{"formula": "SrZn2F6", "sg": "C2/m", "xc": "DFT-PBEsol", "V/N [Å³/atom]": 14.6}